DFT results

amorphous HfO2 and amorphous SiO2 between TiN(001) electrodes with 1.7 more O per nm², Si atom (bonded to 3 O at 1.66 to 1.69 Å and 1 Ti at 2.87 Å; 1.1 Å from the defect's centre; 3.0 Å into the amorphous SiO2 from the electrode's outer plane) at an O vacancy (2.0 Å into the amorphous SiO2 from the electrode's outer plane) in a stack by PBEsol ΔSCF on r²SCAN geometries (remark: atoms' shifts narrowly missed their lab check; one small model of the interface; the stack has a lower, rebuilt form; the oxide's binding energies are probably too high) -> Si 2p BE (vs. EF, calibrated to one measured line) 101.11 eV